Computed values

Within harmonic transition-state theory on optB88-vdW//rev-vdW-DF2, the reaction Ru(EtCp)(dmpd)* → Ru(CH3C(CH)CHC(CH2)CH3)(EtCp)* + H* on Ru(10-15) precovered with 1.2 dmpd per nm² (1.69 nm² cell, dmpd: 2,4-dimethylpentadienyl) (remark: the same calculation in rev-vdW-DF2 missed its lab check on clean surfaces' barriers; may be too fast, as any rise to the separated fragments isn't counted) is found to have a log10 of the forward rate constant in s⁻¹ (200 °C) of 11.5, a log10 of the forward rate constant in s⁻¹ (300 °C) of 11.9, a log10 of the forward rate constant in s⁻¹ (400 °C) of 12.1 and a log10 of the reaction probability per collision from the gas (300 °C, if the layer doesn't block it) of 0.0.

P-4m2 InAlP$_2$ doped with 3.4×10^20 cm^-3 Te on P sites (1.56% substitution) (long-range-ordered alloy, regularly spaced neutral dopants, constrained to the pristine r2SCAN cell, no SO coupling) was studied in LAK on r2SCAN geometries (remark: not checked against measurements), where its Fermi level above the conduction band edge (undoped host with as many electrons in rigid bands) equals 0.172 eV and its density of states at the Fermi level (undoped host with as many electrons in rigid bands) equals 3.7e+21 per eV per cm³.

Within r2SCAN+rVV10//rev-vdW-DF2, the elementary step CH$_3$NH$_2$* → CH$_2$NH$_2$* + H* on the Al/Cu-terminated θ-CuAl$_2$(101) surface (remark: the same calculation in rev-vdW-DF2 missed its lab check) is found to have an activation barrier from the adsorbed reactant of 1.58 eV and an energy of the transition state relative to the gas-phase reactant of 0.35 eV.

The reaction O-H* + SnMe(NMe2)3 → O-SnMe(NMe2)2* + HNMe2 (first ligand exchange) on hydroxylated bixbyite In2O3(111), with 3.4 bridging OH per nm² (1.78 nm² cell) was studied in HSE06-D3(BJ)//r2SCAN+rVV10 (remark: r2SCAN+rVV10 missed its lab check on barriers; a barrierless path may exist; the path ends above the lowest product, and the step's own rise may be far lower; the saddle may be that of another motion), where its overall barrier (largest rise from any state to a later one, desorption included) equals 0.83 eV.

The reaction Al-O + HCl → Al-Cl + H-O of one molecule with one Al-O bond in Al$_3$O$_3$N (amorphous) (one site chosen for a low TS energy: bond length 1.81 Å, Al under attack bound to 4 O and 1 N, departing O bound to 3 Al at 102° and 130° from the bond) was studied in PBE0-D3(BJ) on r2SCAN+rVV10 geometries (remark: the same calculation in r2SCAN+rVV10 missed its lab check on reaction energies; a learned potential made the glass; other bonds change too; the search is unsure in glasses with a metal; the molecule falls apart with no barrier; the attacked bond doesn't fully break), where its reaction energy (from the free gas and the empty glass, negative if favourable) equals 0.85 eV.

Within HSE06, an interfacial N dangling bond backed by three Ga, with F added, in SiO$_2$ on the polar faces of GaN (interface 2 (SiO$_2$ on N-polar GaN(000-1)), 1.0 Å into the GaN) (remark: one site in one model; the site was built around H, so may be tight; a lower structure may be missing; the passivant doesn't stay bonded at the defect; the defect moves or rebonds away from this site; not checked against measurements) is found to have a binding energy (positive if bound) relative to interstitial F 4.9 Å into the GaN (Fermi level at the CBM of GaN) of 0.90 eV.

Within r2SCAN-D4//ωB97X-D3(BJ), the gas-phase ion-pair formation e⁻ + CrO2H(NMe2) → CrO2(NMe2)⁺ + H⁻ + e⁻ (remark: not checked against measurements; the double hybrid and the other functionals disagree) is found to have a thermochemical threshold energy at 0 K of 10.40 eV.

The reaction YCl3* + en(g) → YCl3(en)* (en = ethylenediamine) at a top Y atom (originally bonded to 5 O) on Y$_2$O$_3$ (bixbyite), (111) surface, no adsorbates (1.94 nm^2 surface supercell) was studied in RPBE//r2SCAN+rVV10 (remark: not checked against measurements; a state may be metastable), where its reaction energy of the ligand's uptake equals -0.24 eV.

The reaction Ga-O + CH3OH → Ga-OCH3 + H-O of one molecule with one Ga-O bond in amorphous InGaZnO4 (at one 1.86 Å bond picked as typical, with the attacked Ga bonded to 5 O, and the leaving O to 2 Ga, 1 In and 1 Zn at angles of 91°, 100° and 158° to the bond) was studied in r2SCAN on r2SCAN+rVV10 geometries (remark: barely checked against measurements; a learned potential made the glass; other bonds change too; probably about 0.2 eV too low, to judge by coupled cluster on molecules; the search is unsure in glasses with a metal; the attacked bond doesn't fully break), where its activation barrier (from the molecule's lowest state beside the bond) equals 0.77 eV.

Within r2SCAN+rVV10 on r2SCAN geometries, cleavage on the (100) plane of CuPd (Pm-3m) (cut between atomic planes 1.49 Å apart, with Cu outermost on one side and Pd on the other) (remark: not checked against measurements) is found to have a relaxed work of separation (both faces together, in the 1×1 cell) of 4.39 J/m², a rigid work of separation (both faces together, unrelaxed) of 4.44 J/m² and a peak traction (in rigid separation, estimated at r2SCAN's peak opening) of 25.3 GPa.

Within PBEsol, a cluster of 5 Ni atoms on the bare RuO$_2$(110) surface (most stable configuration found, no reaction with the surface) (remark: the same calculation in r2SCAN+rVV10 missed its lab check; the slab's magnetism may be an artefact) is found to have an energy per atom relative to the bulk metal of 0.98 eV and a binding energy per atom against free atoms (positive if bound) of 4.48 eV.

TaCl adsorbed on Cl-precovered (5.2 nm⁻²) Si-terminated TaSi$_2$(10-12) (cell cross-section 1.53 nm^2) was studied in r2SCAN+rVV10//rev-vdW-DF2 (remark: the same calculation in rev-vdW-DF2 missed its lab check on clean surfaces; the layer rearranges into a higher form than its reference, and a lower one may exist), where its formation energy (against Ta(s), HCl(g) and H2(g)) equals -1.49 eV and its change in adsorption energy from the clean surface (positive if weaker) equals 0.41 eV.